According to DFT (PBEsol), Mo substituting for Cr in NbCrN (P4/nmm) (1 in 8) has a density of states within about 0.4 eV of the Fermi level of 0.402 states/eV per atom.
According to revPBE+D3, the (11-20) surface of InGaZnO4 (R3m) (5.0 Å film) has an ionization potential of 5.6 eV.
According to DFT (PBE), NaSn2As2 (R-3m, rhombohedral) has a formation energy of -0.3 eV per atom.
Measurements on TiO2 (rutile, P42/mnm) find a mean surface energy of 2.2 J/m² (calorimetry). At the rigid-ion Morse (force field) level, the (001) facet of rutile (TiO2) (film thickness 5.9 Å) (remark: doubtful) shows a surface energy of 1.7 J/m².
At the DFT (PBEsol) level, the (11-20) surface of Cd4HgSSe4 (R3m) (4.3 Å film) shows a mean distance to the nearest neighbour of 2.534 Å, a distance between the film's outermost nuclei of 2.725 Å and a shortest distance between two atoms of 2.450 Å.
At the PBE+D3 level, a (110) film of BeSnP2 (about 10 Å thick (on the ordered crystal's own axes)) shows an ionization potential of 5.2 eV.
According to WC, ordered Cs0.25K0.25Na0.5 (P4/mmm, tetragonal) has a density of states within about 0.4 eV of the Fermi level of 0.680 states/eV per atom.
According to PBE0@PBE, a Se dopant on a Te site (site 3 of 6) in a sheet of Bi3SbTe6 (1 in every 12 substituted) has an electron affinity of 4.1 eV.